Simulation summary

crystal  symmetry  system  functional  result  experiment
AlB2-type vanadium diboride  -  -  DFT (r2SCAN)  density of electronic states g(E) within roughly 0.2 eV on either side of the Fermi level 0.380 states/eV per atom; ⟨v<sub>F</sub>⟩ 5.097 10⁵ m/s  -
PdNiSi  P3m1  [1-100] axis strained uniaxially by +1.5%  LDA (VWN)  density of electronic states g(E) within roughly 0.2 eV on either side of the Fermi level 0.504 states/eV per atom  -
TaPtS<sub>4</sub>  -  two-dimensional crystal  DFT (PBE)  density of electronic states g(E) within roughly 0.2 eV on either side of the Fermi level 0.552 states/eV per atom  -
Cu<sub>2</sub>Pt<sub>3</sub>  P-3m1  -  PW91  density of electronic states g(E) within roughly 0.2 eV on either side of the Fermi level 1.333 states/eV per atom  -
PbCdSeTe  Amm2  pressure: 4 GPa  DFT (PBEsol)  density of electronic states g(E) within roughly 0.2 eV on either side of the Fermi level 0.131 states/eV per atom  -
RhCoAl<sub>2</sub>  P4/mmm  -  DFT (PBE)  density of electronic states g(E) within roughly 0.2 eV on either side of the Fermi level 0.336 states/eV per atom; ⟨v<sub>F</sub>⟩ 3.739 10⁵ m/s; degree of spin polarisation around E<sub>F</sub> 29.65 %; largest local magnetic moment (spin contribution) 0.322 μB  -
HfWCSi  R3m  +1.6% biaxial strain in the (0001) plane  DFT (r2SCAN)  density of electronic states g(E) within roughly 0.2 eV on either side of the Fermi level 0.172 states/eV per atom; ⟨v<sub>F</sub>⟩ 3.458 10⁵ m/s; E(ε) − E(0) 5.871 meV per atom; direction-averaged in-plane stress σ<sub>ip</sub> (positive for tension) 4.461 GPa  -
HfTaTe4  -  sheet, +2% biaxial strain in its plane  vdW-DF2  density of electronic states g(E) within roughly 0.2 eV on either side of the Fermi level 0.544 states/eV per atom  -
Al2B2N3As  P3m1  -  DFT-LDA  density of electronic states g(E) within roughly 0.2 eV on either side of the Fermi level 0.076 states/eV per atom  -
WRuAs2Cl2  P-6m2  -  LDA (VWN)  density of electronic states g(E) within roughly 0.2 eV on either side of the Fermi level 0.490 states/eV per atom  -
tungsten mononitride  P6<sub>3</sub>mc  -  DFT (r2SCAN)  density of electronic states g(E) within roughly 0.2 eV on either side of the Fermi level 0.648 states/eV per atom; ⟨v<sub>F</sub>⟩ 4.145 10⁵ m/s  -
Zr2NbV2Re  C2/m  +3% biaxial strain in the (010) plane, other dimensions held  optB86b-vdW  density of electronic states g(E) within roughly 0.2 eV on either side of the Fermi level 1.228 states/eV per atom  -
AgCo<sub>3</sub>  Pmmm  -  DFT-LDA  density of electronic states g(E) within roughly 0.2 eV on either side of the Fermi level 1.091 states/eV per atom; ⟨v<sub>F</sub>⟩ 2.801 10⁵ m/s; degree of spin polarisation around E<sub>F</sub> -71.84 %; largest local magnetic moment (spin contribution) 1.700 μB  -
FeNi3  P4/mmm  -  DFT (PBE)  density of electronic states g(E) within roughly 0.2 eV on either side of the Fermi level 1.189 states/eV per atom; ⟨v<sub>F</sub>⟩ 2.740 10⁵ m/s; degree of spin polarisation around E<sub>F</sub> -66.52 %; largest local magnetic moment (spin contribution) 2.578 μB  FeNi3 (Cu3Au type (L1_2), Pm-3m): ordered moment 2.97 μB (for Fe, 298 K, neutron diffraction and magnetization)
IrPt<sub>2</sub>PdSi<sub>4</sub>  Pm  under uniaxial strain of -1.5% in the [010] direction, other dimensions fixed  DFT (PBEsol)  density of electronic states g(E) within roughly 0.2 eV on either side of the Fermi level 0.234 states/eV per atom; E(ε) − E(0) 2.780 meV per atom; uniaxial stress (tension positive) -4.121 GPa  -
Sn<sub>2</sub>GeSb  Cm  -  DFT (PBEsol)  density of electronic states g(E) within roughly 0.2 eV on either side of the Fermi level 0.449 states/eV per atom; ⟨v<sub>F</sub>⟩ 9.380 10⁵ m/s  -
WTaGe<sub>2</sub>Si<sub>2</sub>  P4/mmm  -  DFT-LDA  density of electronic states g(E) within roughly 0.2 eV on either side of the Fermi level 0.247 states/eV per atom  -
Hf<sub>2</sub>Zr<sub>2</sub>C<sub>3</sub>N  R3m  under uniaxial strain of +3% in the [0001] direction, other dimensions fixed  DFT-LDA  density of electronic states g(E) within roughly 0.2 eV on either side of the Fermi level 0.172 states/eV per atom; E(ε) − E(0) 16.73 meV per atom; uniaxial stress (tension positive) 14.46 GPa  -
η-Hf<sub>3</sub>N<sub>2</sub>  -  ε<sub>biax</sub> = -2% in the (0001) plane  DFT (PBEsol)  density of electronic states g(E) within roughly 0.2 eV on either side of the Fermi level 0.361 states/eV per atom; E(ε) − E(0) 15.84 meV per atom; direction-averaged in-plane stress σ<sub>ip</sub> (positive for tension) -9.554 GPa  -
Pt<sub>2</sub>Cu<sub>2</sub>Al  I4/mmm  -  WC  density of electronic states g(E) within roughly 0.2 eV on either side of the Fermi level 0.219 states/eV per atom  -
V<sub>2</sub>Co<sub>3</sub>Cu<sub>3</sub>  C2/m  -  RPBE  density of electronic states g(E) within roughly 0.2 eV on either side of the Fermi level 0.642 states/eV per atom  -
LaCu<sub>2</sub>Si<sub>2</sub>  I4/mmm  -  PBE+SOC  density of electronic states g(E) within roughly 0.2 eV on either side of the Fermi level 0.278 states/eV per atom  -
Ti  Fm-3m  -  DFT (r2SCAN)  density of electronic states g(E) within roughly 0.2 eV on either side of the Fermi level 1.575 states/eV per atom; ⟨v<sub>F</sub>⟩ 3.473 10⁵ m/s; shear modulus (VRH average) 39.35 GPa; aggregate Young's modulus Y (VRH) 105.8 GPa; elastic stiffness constant C<sub>11</sub> 137.9 GPa; elastic stiffness constant C<sub>12</sub> 100.7 GPa  Ti (P63/mmc): Young's modulus 106 GPa (tensile); Ti (phase not stated): shear modulus 44 GPa (298 K, from measured Young's modulus and Poisson's ratio, impulse excitation)
Pd3AlPb2Br2  Imm2  at 4.5 GPa  WC  density of electronic states g(E) within roughly 0.2 eV on either side of the Fermi level 0.351 states/eV per atom  -